We ran HISS on tantalum replacing zirconium (Ta_Zr) in Ruddlesden-Popper ZrBa₂O₄ (I4/mmm) (sublattice concentration 1/5) and found that its computed maximum gap around the Fermi energy is 4.664 eV and its computed E_LUMO − E_HOMO is 0.000 eV.
When neutral lithium at an interstitial site (Liᵢ) in CdTlNaTe₂ (C2/m) (simulation box of 30 atoms) is calculated with HSE (remark: doubtful: the k-mesh, or the interpolation on it, may be too coarse), the computed maximum gap around the Fermi energy is 1.556 eV.
We ran r²SCAN+rVV10 on ordered MoSSe₀.₅Te₀.₅ (P3m1) and found that its computed maximum gap around the Fermi energy is 0.572 eV and its computed E_LUMO − E_HOMO is 0.572 eV.
When a neutral Kr interstitial in orthorhombic CsPbCl3 (Pnma) (40-atom cell) is calculated with DD-r²SCANH, the computed maximum gap around the Fermi energy is 4.622 eV and the computed E_LUMO − E_HOMO is 4.622 eV.
We ran HSE on a neutral missing cesium atom (v_Cs) in ordered Cs₀.₅Rb₀.₅C (Pnma) (simulation box of 32 atoms) and found that its computed maximum gap around the Fermi energy is 4.435 eV, its computed E_LUMO − E_HOMO is 0.000 eV, its total magnetization of the cell is 1 Bohr magnetons and its highest spin magnetic moment among all atomic sites is 0.059 Bohr magnetons.
We ran HSE on gallium replacing germanium (Ga_Ge) in BaLi₂GeO₄ (I-42m) (with 25% gallium) and found that its computed maximum gap around the Fermi energy is 4.791 eV, its computed E_LUMO − E_HOMO is 0.000 eV, its total magnetization of the cell is 1 Bohr magnetons and its highest spin magnetic moment among all atomic sites is 0.203 Bohr magnetons.
When a neutral missing oxygen atom (v_O) in MnMgTeO₆ (P312) (simulation box of 27 atoms) is calculated with HSE (remark: not the ground state), the computed maximum gap around the Fermi energy is 1.655 eV, the computed E_LUMO − E_HOMO is 1.655 eV, the total magnetization of the cell is 9 Bohr magnetons and the highest spin magnetic moment among all atomic sites is 3.027 Bohr magnetons.
We ran rVV10 on nitrogen replacing oxygen (N_O) (site 2 of 3) in Sn₅O₆ (P2₁/c) (sublattice concentration 1/24) and found that its computed maximum gap around the Fermi energy is 1.565 eV and its computed E_LUMO − E_HOMO is 0.000 eV.